First-principles data

[r2SCAN] TaWN2 (P-3m1): DOS near EF (about ±0.2 eV) = 0.393 states/eV per atom, average electron speed at the Fermi level = 6.220 10⁵ m/s
[revPBE] Ta (Im-3m), +2.25% shear strain between [110] and [001]: DOS near EF (about ±0.2 eV) = 1.375 states/eV per atom, average electron speed at the Fermi level = 5.733 10⁵ m/s, ΔE vs. the undeformed cell = 1.979 meV atom⁻¹, shearing stress = 1.679 GPa
[LDA] Ru2AsO (Pmm2): DOS near EF (about ±0.2 eV) = 1.127 states/eV per atom, average electron speed at the Fermi level = 2.250 10⁵ m/s
[RPBE] C15 ZrZn2: DOS near EF (about ±0.2 eV) = 1.238 states/eV per atom
[PBEsol+D3(BJ)] CuSnO2 (P4mm): DOS near EF (about ±0.2 eV) = 0.423 states/eV per atom, average electron speed at the Fermi level = 3.317 10⁵ m/s
[WC] MnTe (P63/mmc) (remark: doubtful): DOS near EF (about ±0.2 eV) = 0.244 states/eV per atom
[PBE] RuAl (Pm-3m), with the lattice vectors of CoAl: DOS near EF (about ±0.2 eV) = 0.654 states/eV per atom, average electron speed at the Fermi level = 6.530 10⁵ m/s, Voigt–Reuss–Hill shear modulus = 171.7 GPa, VRH-averaged elastic modulus E = 448.1 GPa, elastic stiffness constant C11 = 561.2 GPa, elastic stiffness constant C12 = 293.8 GPa; vs measured: unstrained RuAl (B2, Pm-3m): Young's modulus 267 GPa
[LDA] LiO (P42/mmc): DOS near EF (about ±0.2 eV) = 0.362 states/eV per atom, average electron speed at the Fermi level = 4.693 10⁵ m/s
[r2SCAN] TaNiAl2 (I4/mmm): DOS near EF (about ±0.2 eV) = 0.823 states/eV per atom, average electron speed at the Fermi level = 2.690 10⁵ m/s
[r2SCAN] Nb (Im-3m): DOS near EF (about ±0.2 eV) = 1.470 states/eV per atom, average electron speed at the Fermi level = 5.741 10⁵ m/s
[PBE+D3(BJ)] CuO (P42/mmc), (001)-plane biaxial strain: +3%, cell clamped out of plane: DOS near EF (about ±0.2 eV) = 0.565 states/eV per atom, average electron speed at the Fermi level = 2.929 10⁵ m/s
[WC] VZn3 (Pm-3m), -3% equibiaxial strain in (001): DOS near EF (about ±0.2 eV) = 0.447 states/eV per atom, average electron speed at the Fermi level = 3.786 10⁵ m/s, ΔE vs. the undeformed cell = 18.54 meV atom⁻¹, mean in-plane stress σ∥ (positive = tensile) = -8.299 GPa